First-principles data

crystal; symmetry; method; mean interatomic distance between zinc and its 6 nearest neighbouring atoms [Å]
orthorhombic MgZn5GeO8; Immm; r2SCAN meta-GGA; 2.129